Simulation summary

HSE run on ordered NaAuSe0.5S2.5 (C2, No. 5) finished: calculated band gap = 2.4 eV
r²SCAN run on CaTiN2 (I41/amd) finished: density of states within about 0.2 eV of the Fermi level = 0.029 states/eV per atom
GW (G₀W₀@HSE06) run on Ag2CdGeTe3Se (Cm, No. 8) finished: calculated band gap = 0.6 eV
r²SCAN run on BiTlF6 (Fm-3m, No. 225), ε_[001] = +1.2%, uniaxial finished: volume = 22 Å³/atom
r²SCAN run on Ti2InN MAX phase, (10-10) plane strained biaxially by +0.8% finished: strain normal to the (10-10) plane = -0.496 %
PBEsol+DMFT run on Ni4Ag5 (I4/mmm) finished: largest lasting moment of a d shell in the paramagnet = 0.402 μB, largest instantaneous moment of a d shell = 1.014 μB, mass enhancement of the quasiparticles = 2.705
HSE06+D3 run on Ga4TeSeS2 (P1) finished: calculated band gap = 1.9 eV
SCAN run on WZnAl2 (Pmm2, No. 25) (remark: doubtful: it includes the strain energy of another functional's geometry) finished: energy relative to the I4/mmm structure = 119.5 meV/atom
r²SCAN run on TaNbO5 (Pm, No. 6), (001) plane strained biaxially by +0.8% (remark: doubtful) finished: hole mass (harmonic mean over directions) = 2.147 m_e
GGA-PBEsol run on Ba2AlNbO6 (Fm-3m, No. 225), (111) plane strained biaxially by -1% finished: energy relative to the unstrained cell = 3.324 meV/atom, mean in-plane stress, positive in tension = -4.031 GPa
M06-HF run on guanajuatite (Bi2Se3), (001) plane strained biaxially by -1.5% finished: calculated band gap = 6.0 eV; vs experiment: unstrained Bi2Se3 (tetradymite, R-3m): band gap = 0.27 eV (298 K)
PET-OMat-S (machine-learned potential) run on Sr3Li2Fe2O5Se2 (I4/mmm, No. 139) finished: lowest optical phonon at the zone centre (negative if imaginary) = 57.43 cm⁻¹
DD-RSH-CAM run on CaLi4Sb2 (R-3m, No. 166) finished: calculated smallest direct gap = 2.178 eV
DSH+SOC run on hexagonal Hg2NBr finished: calculated band gap = 2.7 eV
LDA run on FeIr6Cu (P4/mmm, No. 123), lattice fixed to that of FePt6Cu finished: net moment = 0.0 μB/atom
r²SCAN run on In2Al5As4P3 (R3m, No. 160), pressure: 1 GPa finished: volume = 23 Å³/atom